Simulation summary

Cd₂₀PdSe₂₁ (space group C2/m), (110) surface; DFT-r2SCAN; specific surface energy 0.4 J/m^2
Hf4GaC2 (space group Cmcm), (023) surface; DFT-r2SCAN; specific surface energy 2.1 J/m^2
Be₃GePN₅ (space group Pna2₁), (130) surface; DFT-r2SCAN (remark: may be polar); specific surface energy 2.0 J/m^2
KAgCuSbS4 (space group I-4), (100) surface; r2SCAN+rVV10; specific surface energy 0.3 J/m^2
Ba₂PdH₄ (space group Pnma), (010) surface; r2SCAN+rVV10 (remark: may be polar); specific surface energy 0.9 J/m^2
AgHg₂BS₄ (space group Pmn2₁), (010) surface; DFT-r2SCAN; specific surface energy 0.2 J/m^2
Rh₂TiSn (space group I4/mmm), (112) surface; DFT-r2SCAN; specific surface energy 1.4 J/m^2
Rb₂GeCl₄ (space group Pnma), (111) surface; r2SCAN+rVV10; specific surface energy 0.3 J/m^2
LiBeGaAs2 (space group P-4m2), (201) surface; DFT-r2SCAN; specific surface energy 0.7 J/m^2
Ti2Ta2C2Sb (space group P63/mmc), (0001) surface; DFT-r2SCAN; specific surface energy 1.0 J/m^2
YAgF₄ (space group P3), (112̄0) surface; DFT-r2SCAN; specific surface energy 0.6 J/m^2
Tm2Rh3Ge (space group R-3m), (01-12) surface, another cut; DFT-r2SCAN; specific surface energy 1.7 J/m^2
TbPdTl (space group P6̄2m), (101̄1) surface; DFT-r2SCAN; specific surface energy 1.1 J/m^2
K₂Sr₁₄Ge₃Te₉ (space group R3), (101̄1) surface; r2SCAN+rVV10 (remark: may be polar); specific surface energy 0.6 J/m^2
Ti₁₀O₁₉ (space group C2/m), (010) surface; DFT-PBEsol; specific surface energy 0.7 J/m^2
Ta₂Co₂GeSi (space group P2₁/m), (112̄) surface, no spin; DFT-r2SCAN; specific surface energy 2.5 J/m^2
CaLaBiO₂F₄ (space group P3m1), (112̄0) surface; DFT-r2SCAN; specific surface energy 0.6 J/m^2
K₂NH₂ (space group C2), (201̄) surface; r2SCAN+rVV10 (remark: perhaps lowered by a distortion); specific surface energy 0.1 J/m^2
MgZr₂N₃ (space group I4/mmm), (001) surface; DFT-r2SCAN; specific surface energy 1.1 J/m^2
Ba₁₆TiOsW₆O₄₀ (space group P1), (001) surface; DFT-r2SCAN; specific surface energy 0.5 J/m^2
TlV₈Se₁₄S₂ (space group Pmm2), (010) surface, another cut; DFT-r2SCAN (remark: may be polar); specific surface energy 0.1 J/m^2
HfZr2O6 (space group P21/c), (310) surface; DFT-r2SCAN; specific surface energy 1.5 J/m^2
ScSnO₂ (space group R3̄m), (011̄8) surface; DFT-r2SCAN; specific surface energy 0.7 J/m^2
CaLaScHfO₆ (space group Pc), (001) surface; DFT-r2SCAN; specific surface energy 1.4 J/m^2